A Si atom (bonded to 3 Si at 2.36 to 2.40 Å; 2.1 Å from the defect's centre; 3.4 Å into the Si from the interface) at a Si vacancy (charge 0; 2.1 Å into the Si from the interface) in a stack of SiO₂/Si(001) stack stretched biaxially by 1.5% was studied in HSE06 ΔSCF (remark: atoms' shifts narrowly missed their lab check; one small model of the interface; atoms move off their sites; the frozen core made Si's shifts 12% too large in test molecules), where its core-level Si 2p binding-energy shift (relative to the same atom without the defect) equals -0.44 eV.
Si₃H₈ adsorbed on silicon-terminated IrSi(011) (lattice axes b < a < c) with a precoverage of 7.6 Cl per nm² (supercell area of 1.57 nm²) was studied in RPBE//rev-vdW-DF2 (remark: the same calculation in rev-vdW-DF2 missed its lab check on clean surfaces; an adsorbed state may be short-lived; it may split as it lands; it binds differently on the clean surface), where its change in adsorption energy from the clean surface (positive if weaker) equals -0.21 eV.
Within r2SCAN on r2SCAN+rVV10 geometries, the reaction Zn-O + H2 → Zn-H + H-O of one molecule with one Zn-O bond in amorphous phase of ZnSnO₃ (for one 1.99 Å Zn–O linkage taken as typical, its attacked Zn having 4 bonds to O and its outgoing O bridging 4 Zn at 90°, 109° and 113° to the linkage) (remark: barely checked against measurements; a learned potential made the glass; other bonds change too; probably about 0.2 eV too low, to judge by coupled cluster on molecules; the search is unsure in glasses with a metal; reducing the cations instead may be far more favourable; includes the molecule's move from another atom, where it may react more easily; a higher saddle may lie on the way) is found to have an activation barrier (from the molecule's lowest state beside the bond) of 0.56 eV.
Within PBEsol on r2SCAN+rVV10 geometries, a shorted capacitor of polar (Pca21) ZrO2 (111) between Ru(0001) electrodes (6 cation planes thick, hcp Ru strained to fit the film, abrupt single-domain model, polarization counted from cubic fluorite, with 1 O removed for each outermost cation at its top interface) (remark: not checked against measurements) is found to have a difference between the polarities in the two interfaces' mean electron barrier (polarized up minus down) of -0.22 eV and an energy difference between the polarities (polarized up minus down) of 0.26 J/m².
a shorted capacitor of polar (Pca21) HfO2 (111) between Ni(111) electrodes (6 cation planes thick, fcc Ni strained to fit the film, abrupt single-domain model, polarization counted from cubic fluorite) was studied in PBEsol on r2SCAN+rVV10 geometries (remark: not checked against measurements), where its out-of-plane electric field in the film (negative if it opposes the polarization) equals 0.2 MV/cm.
antipolar orthorhombic (Pbca) ZrO₂ co-doped with 6.25 cat.% Si and 6.25 cat.% Ti (zero stress, one Zr₂₈Si₂Ti₂O₆₄ special quasirandom structure (SQS)) was studied in r2SCAN+rVV10, where its volume per cation site equals 32.89 Å³.
substoichiometric polar Pca2_1 ZrO₂ with uncompensated oxygen vacancies occupying 1.56% of the O sublattice ((001) film at 0% biaxial strain, Zr32O63 cell, lowest unconstrained path found for polarization reversal in 32 formula units) was studied in DFT (r2SCAN) (remark: not checked against measurements; a path that begins at a vacancy wasn't tried), where its switching barrier equals 34.8 meV per formula unit.
Within r2SCAN+rVV10, EtOH adsorbed on graphite(0001) (coverage 0.77 per nm², intact) is found to have a shortest nonbonded distance from adsorbate H to surface C of 2.72 Å.
Within hybrid DFT (HSE06), N replacing O complexed with Ge replacing Ga in monoclinic Ga₂O₃ (charge +1, spin 1/2, on the Ga site with 4 O at a mean 1.84 Å and the O site with 3 Ga at a mean 1.87 Å, about C1 symmetry, nucleus: Ge with 3 O at 1.76 to 1.77 Å and 1 N at 1.83 Å, part of the defect, 1.83 Å from the atom with the most spin) (remark: the isotropic part lacks core polarization) is found to have a principal ⁷³Ge hyperfine value (smallest in size) of 19.7 MHz, a principal ⁷³Ge hyperfine value (middle in size) of 20.4 MHz and a principal ⁷³Ge hyperfine value (largest in size) of 21.6 MHz.
antiparallel bilayer MgBr₂ with AbC AcB stacking (stacking listed bottom to top, anions in uppercase) was studied in r2SCAN+rVV10 (remark: not checked against measurements; the conduction edge is a shallow state that may depend on the vacuum's width), where its calculated band gap equals 5.5 eV.
Within r2SCAN+rVV10, one He atom in amorphous phase of Hf₂Si₂O₅N₂ (most stable site in a single supercell, center 2.55 Å from the nearest unperturbed host atom, shortest guest–host distance d(He–O) = 2.59 Å, static) (remark: a learned potential made the glass; a structure isn't fully relaxed) is found to have a Bader charge of He of -0.02 e, a largest displacement of an atom of the glass of 0.03 Å and a strain energy of the glass of 0.00 eV.
the reaction Al(acac)I2* → Al(acac)I* + I* on Al-terminated NiAl(100) (acac: acetylacetonate) was studied in RPBE//rev-vdW-DF2 (remark: the barrier may be too low, as DFT didn't follow the whole path), where its activation barrier from the adsorbed reactant equals 0.47 eV and its energy of the transition state relative to the gas-phase reactant equals -1.25 eV.
Within r2SCAN+rVV10//rev-vdW-DF2, the decomposition of adsorbed SiCl to Cl and Si adatoms over cobalt/silicon-terminated CoSi₂(110) (remark: not checked against measurements) is found to have a reaction energy (each species adsorbed separately) of 0.47 eV.
Within r2SCAN on HSE06 geometries, interstitial Cu complexed with N replacing O in α-Al₂O₃ (charge -1, spin 1/2, about C1 symmetry, nucleus: Al with 5 O at 1.79 to 2.08 Å and 1 Cu at 2.12 Å, with the most spin) (remark: this charge is never the stable one) is found to have a quadrupole coupling eQVzz/h of ²⁷Al of -19.5 MHz and a net spin on the atom (in its Voronoi cell) of 0.243 electrons.
Rh diffusing by the vacancy mechanism in Nb (space group Im3̄m, #229) (substituting for Nb, as a complex with a vacant Nb site) was studied in DFT (r2SCAN) (remark: this method missed its lab check on differences between solutes), where its activation energy of diffusion with equilibrium vacancies equals 4.17 eV and its activation energy of diffusion at a fixed vacancy concentration equals 1.39 eV.
The reaction B-O + HBr → B-Br + H-O of one molecule with one B-O bond in BPSG (Si₂₈B₆P₄O₇₅ model, Si:B:P = 14:3:2) (one typical site, d(B–O) = 1.36 Å, ∠B–O–Si = 137°, attacked B coordination 3 O, leaving O coordination 1 B + 1 Si) was studied in transition-state theory on r2SCAN+rVV10 (remark: not checked against measurements; the glass is a bond-switching model; may be several orders of magnitude too high; the attacked bond doesn't fully break; no tunnelling or back reaction), where its log10 of the rate constant in s⁻¹ (once the molecule is beside the bond, 25 °C) equals -3.9 and its log10 of the rate per bond in s⁻¹ (in equilibrium with the gas at 1 bar, 25 °C) equals -14.6.
Within harmonic transition-state theory on r2SCAN+rVV10//rev-vdW-DF2, scission of surface-bound CHCHCCH into surface-bound C₂H₂ and CHC on Ir(100) (remark: the same calculation in rev-vdW-DF2 missed its lab check on barriers) is found to have a log10 of the forward rate constant in s⁻¹ (200 °C) of 0.8, a log10 of the forward rate constant in s⁻¹ (300 °C) of 3.0, a log10 of the forward rate constant in s⁻¹ (400 °C) of 4.5 and a log10 of the backward rate constant in s⁻¹ (300 °C, per site at unit coverages) of -1.0.
Within hybrid DFT (HSE06), Ba on Hf's site next to interstitial Cu in monoclinic HfO2 (space group P21/c) (charge +1, spin 1, about C1 symmetry) is found to have a net spin on all the Ba atoms of 0.02 electrons, a net spin on all the Cu atoms of 0.64 electrons, a net spin on all the Hf atoms of -0.04 electrons and a net spin on all the O atoms of 1.38 electrons.
An O atom (bonded to 1 In and 3 Zn; 3.53 Å from the defect) at interstitial H (charge +1; as a hydroxyl; nearest metals Zn at 2.4 Å, Zn at 2.5 Å, In at 2.6 Å, Zn at 2.6 Å and Zn at 3.0 Å) in amorphous indium zinc oxide with an atomic In:Zn ratio of 2:1 was studied in HSE06 on r2SCAN geometries (remark: such values missed their lab check; a learned potential made the glass), where its quadrupole coupling C_Q of ¹⁷O equals 1.96 MHz.
Within ωB97X-D3(BJ), the protonolysis reaction Al(CH₃)₂Cl(g) + PH₃(g) → Al(CH₃)₂(PH₂)(g) + HCl(g) is found to have a reaction entropy at 298 K and 1 bar of 4.8 J/(mol K) and a zero-point contribution to the reaction enthalpy of -4.3 kJ/mol.
Within CCSD(T)//ωB97X-D3(BJ), gas-phase PH₃⁺ formation via e⁻ + HfCl₄(PH₃) → HfCl₄ + PH₃⁺ + 2e⁻ (remark: not checked against measurements) is found to have a thermochemical threshold energy at 0 K of 10.21 eV.
the gas-phase abstraction by CH₃ from the iridium dicarbonyl Ir(EtCp)(CO)2, yielding Ir(cyclo[C(CHCH₃)CHCHCHCH])(CO)₂ and CH₄ was studied in transition-state theory with Eckart tunneling on ωB97M-V//ωB97X-D3(BJ) (remark: not checked against measurements), where its log10 of the rate constant in cm³ molecule⁻¹ s⁻¹ (100 °C, high-pressure limit) equals -18.1, its log10 of the rate constant in cm³ molecule⁻¹ s⁻¹ (200 °C, high-pressure limit) equals -17.2, its log10 of the rate constant in cm³ molecule⁻¹ s⁻¹ (300 °C, high-pressure limit) equals -16.5 and its log10 of the rate constant in cm³ molecule⁻¹ s⁻¹ (400 °C, high-pressure limit) equals -16.0.
the reaction Ti(N(CH3)2)4(g) + SiH3CH3(g) → TiSi(s) + 4 CH3NCH2(g) + 3 H2(g) + CH4(g) was studied in RPBE//rev-vdW-DF2 (remark: this method missed its lab check, putting depositions too far uphill), where its electronic reaction energy equals 3.73 eV, its reaction free energy with each gas at 1 bar (200 °C) equals -0.72 eV, its reaction free energy with each gas at 1 bar (300 °C) equals -1.51 eV and its reaction free energy with each gas at 1 bar (400 °C) equals -2.31 eV.
antipolar orthorhombic (Pbca) HfO2 with Y on 6.25% of the cation sites and Nb on 6.25% of the cation sites (clamped to the polar phase's (001) plane at -2% biaxial strain, in its own lowest orientation, one quasi-random Hf28Y2Nb2O64 cell) was studied in HSE06 on r2SCAN+rVV10 geometries (remark: not checked against measurements), where its highest filled level relative to the polar Pca21 film's (aligned at the anions) equals -0.15 eV and its lowest empty level relative to the polar Pca21 film's (aligned at the anions) equals -0.15 eV.
The band of the O-H stretch of OH bonded to Si (one mode per cell) at the reacting site after the step Sn-O-H* + HfCl4 → Sn-O-HfCl3* + HCl (earlier: SnCl4 binds at O-H and loses Cl as HCl, then H2O replaces the grafted group's Cl with OH, releasing HCl (three times)) on α-cristobalite SiO₂(101) with a single-silanol density of 4.9 nm⁻² (1.6 nm² surface cell) was studied in DFT (PBEsol) (remark: the product may have lower forms), where its mean length of the stretching bonds equals 0.976 Å.
Interstitial Rh diffusion in MoP (space group P6̄m2, #187) was studied in DFT (r2SCAN) (remark: not checked against measurements), where its migration barrier (along [001]) equals 1.90 eV, its migration barrier (in all three dimensions) equals 2.27 eV and its solution energy at the highest saddle (against bulk Rh) equals 6.49 eV.
C on N's site next to Ca on Al's site in wurtzite AlN (space group P63mc) (charge -1, spin 1/2, about C3v symmetry, nucleus: Al with 4 N at 1.87 to 1.89 Å, 4.16 Å from the atom with the most spin, mean of 6 alike) was studied in PBEsol on HSE06 geometries (remark: the sign means little, as η is near 1), where its quadrupole coupling eQVzz/h of ²⁷Al equals 1.39 MHz.
An O atom (bonded to 2 In, 1 Ga and 1 Zn; 2.75 Å from the defect) at an O vacancy holding two H (charge 0; as two H on metals; the missing O was bonded to 1 In and 3 Zn; nearest metals Zn at 1.8 Å, In at 1.9 Å, Zn at 2.0 Å, Zn at 3.2 Å and Zn at 3.2 Å) in amorphous InGaZnO4 of low density (4.75 g/cm³) was studied in DFT (r2SCAN) (remark: not checked against measurements; a learned potential made the glass; includes a lasting rearrangement of the glass; with the core hole its sign may differ), where its initial-state O 1s binding-energy shift (relative to its element's mean in the defect-free film) equals 0.24 eV and its initial-state O 1s binding-energy shift (relative to the same atom without the defect) equals -0.10 eV.
Within LC-ωPBE-D3(BJ)/SMD//B3LYP-D4, the aqueous cleavage of the Ti-N bond of Ti(OH)3-NH2 (a cluster model of the oxidised surface of a nitride of Ti) by H2O2 (keeping its O-O bond) (3 further explicit waters, etchant at 1 mol/L, a path on which the metal first binds the new group) (remark: this method missed its lab check; the change with temperature is unreliable; the metal has fewer neighbors than in many solids, so may react far more easily than its film; the metal may hold too few waters; ωB97M-V's barriers on metals are below measured ones) is found to have a log10 of the Eyring rate per bond in s⁻¹ (80 °C, 1 mol/L of etchant) of 6.2.
The reaction N2H4 → NHNH2* + H* (dissociative adsorption) on bare rutile TiO2(110) (1.15 nm² cell) was studied in HSE06-D3(BJ)//r2SCAN+rVV10 (remark: r2SCAN+rVV10 missed its lab check on barriers; sensitive to the slab's thickness), where its activation barrier (from the adsorbed state) equals 0.61 eV, its transition-state energy (relative to the separated reactants) equals -1.31 eV and its reverse barrier equals 0.17 eV.
Within hybrid DFT (HSE06), Pca2₁ HfO₂ with Sc on 6.25% and Mo on 3.12% of the cation sites (stress-free, one Hf₂₉Sc₂MoO₆₄ SQS, monodomain, 1 = long axis, 3 = polarization direction with fluorite as the nonpolar reference) (remark: not checked against measurements) is found to have a piezoelectric constant e33 of -1.57 C/m², a piezoelectric constant e31 of -2.65 C/m², a piezoelectric constant e32 of -1.77 C/m², a piezoelectric constant e15 of -0.42 C/m² and a piezoelectric constant e24 of 0.53 C/m².
zinc blende GaN with Zn on 16.7% of the cation sites and Sn on 16.7% of the cation sites (stress-free, one quasi-random Ga32Zn8Sn8N48 cell) was studied in DFT (PBEsol) (remark: the same calculation in HSE06 missed its lab check), where its calculated band gap (counting any defect levels) equals 0.6 eV.